Calculations on a (010) thin film of Ga₂Nb₃Ti (thickness: approx. 13 Å, indexing: ordered cell) with BEEF-vdW yield a work function of 4.44 eV.
With mBEEF, we obtain for the (001) surface of GaBiO₃ in #14 (film thickness 11.3 Å) a theoretical band gap of 3.45 eV.
Calculations on a (001) thin film of NiScMg (approximately 8 Å thick, indexed in the ordered unit cell, with Cd on the outermost Mg sites) with DFT (PBEsol) yield a mean distance to the nearest neighbour of 2.542 Å, a height between the outermost atoms of 5.690 Å and a distance from a replaced site to the nearest atom of the rest of the film of 2.660 Å.
Calculations on Pd₅MnS in #123 with r2SCAN+rVV10 yield a density of states within about 0.4 eV of the Fermi level of 0.388 states/eV per atom, a spin polarisation near the Fermi level of 11.82 % and a largest spin moment on one atom of 4.389 μB.